DFT results

r2SCAN run on FeIr2Zn [P4/mmm], Pt substituting for Ir, 1 in 16 finished: DOS within ~0.4 eV of E_F = 0.636 states/eV per atom, net μ_spin per cell = 0.001 Bohr magnetons, largest local spin magnetic moment μ_spin = 3.027 Bohr magnetons
r2SCAN run on Sn2Te3 [R-3m], bromine at the tellurium position (3-fold site), 1 of 21 replaced (remark: doubtful: it includes the strain energy of another functional's geometry) finished: substitutional energy = -0.79 eV
PBEsol run on Co2Al5 [P63/mmc], vanadium at the aluminum position (next to 6 Al and 6 Co), 1 of 20 replaced finished: DOS within ~0.4 eV of E_F = 0.357 states/eV per atom
PBEsol run on SrLaAgSe3 [P21/m], (100) surface, 22.9 Å film finished: ionization energy = 5.24 eV
r²SCAN+rVV10 run on Sn3Br2I4 [P-3m1], silver at the tin position (next to 3 Br and 3 I), 1 of 12 replaced finished: theoretical maximum gap around the Fermi energy = 1.990 eV, theoretical E_gap (HOMO-LUMO) = 0.000 eV
AM05 run on K2SnSe3 [P-1], neutral Se-on-Sn antisite, 36-atom cell, from the pure elements (remark: doubtful: it includes the strain energy of another functional's geometry) finished: formation energy = 1.99 eV
rev-vdW-DF2 run on NbCr2SeS5 [Cm] finished: magnetization M = 0.52 μB per atom
HSE06+D3(BJ) run on Hf3Se4Te2 [P3m1] finished: DOS within ~0.4 eV of E_F = 0.096 states/eV per atom
PBEsol run on Cs2Cd2SnTe4 [C2/m] finished: hole eff. mass (directional harmonic avg.) = 0.784 m_0, VRH shear modulus G = 12.24 GPa, Young's modulus E in the Hill approximation = 30.81 GPa, polycrystalline Poisson's ratio ν (Hill average) = 0.259, v_L (polycrystal) = 2.589 km s⁻¹
r²SCAN+D3(BJ) run on NaCl-type sodium hydride(001), film thickness 9.6 Å (remark: doubtful: it includes the strain energy of another functional's geometry) finished: γ_surf = 0.36 J m⁻²
PBEsol run on La2ScGe2, thin (100)-oriented layer, thickness: approx. 8 Å, indexing: ordered cell, substitution: Y for outermost La finished: DOS within ~0.2 eV of E_F = 1.259 states/eV per atom
r2SCAN run on Ca3RhCu [P21/m] finished: mean Rh–neighbor distance (9 nearest neighbors) = 3.104 angstrom
PBEsol run on CdZn2STe2(11-20) [P3m1], film thickness 6.4 Å finished: ionization energy = 5.42 eV
AM05 run on CaMg5Ag2 [Immm] finished: theoretical band gap E_g = 0.00 eV
PET-MAD-S 1.6 (machine-learned potential) run on V3Au2 [I4/mmm] finished: elastic stiffness c44 = 65.14 GPa, polycrystalline Poisson's ratio ν (Hill average) = 0.346, v_L (polycrystal) = 4.348 km s⁻¹, polycrystalline shear wave velocity = 2.111 km s⁻¹, θ_D^el = 286.8 K
PBEsol run on hafnium germanate(100) [P-421m], film thickness 9.2 Å finished: γ_surf = 1.14 J m⁻²